[r2SCAN] NiCuSrP2(100) surface (#119), d_slab = 12.0 Å: surface energy σ = 1.06 J/m2
[PBEsol] MoPtPdNi (P4mm), Fe substituting for Pt, 1 in 8: mean density of states in a window of roughly ±0.4 eV centred on EF = 0.927 states/eV per atom, spin polarization near EF = -5.24 %, total spin moment per cell = 3.32 μ_B, largest on-site spin moment = 2.805 μ_B
[r2SCAN] RhZrHf4(110) surface (#123), d_slab = 9.1 Å: mean nearest-neighbour (NN) spacing = 2.844 Å, film thickness measured between the outermost atomic centers = 6.764 Å, min. internuclear distance = 2.690 Å
[WC] Pd6ScGe2 (#189): atomic volume = 15.2 Å³/atom
[r2SCAN] ZrCaTeO6 (#149), H-on-O substitution, site fraction 1/18: substitution energy = 4.37 eV
[r2SCAN] SnAg7Au3 (#156), neutral Sn self-interstitial, 33-atom cell, chemical potentials of the pure elements (remark: doubtful: the cells may differ in a second way, such as a distortion that only some of them made, so their differences needn't come from the stated change): E_f = -0.52 eV
[PBEsol] Mn2GaGe (I4mm), (100) surface, 8.1 Å film (remark: doubtful): magnetization M = 0.38 μB/atom
[r2SCAN] orthorhombic strontium hafnate (#62), In-on-Hf substitution, site fraction 1/8: total spin moment per cell = 1 μ_B, largest on-site spin moment = 0.122 μ_B